First-principles data

amorphous phase of InGaZnO$_4$ (3 K/ps quench), O atom (bonded to 1 In, 1 Ga and 1 Zn; to 1 In, 1 Ga and 2 Zn without the defect; 3.39 Å from the defect) at an O vacancy (charge 0; the missing O was bonded to 1 In, 1 Ga and 2 Zn; nearest metals Zn at 1.7 Å, Ga at 1.8 Å, Zn at 2.3 Å, In at 2.4 Å and Zn at 2.9 Å) / HSE06 on r²SCAN geometries (remark: such values missed their lab check; a learned potential made the glass) / quadrupole coupling C_Q of ¹⁷O 4.74 MHz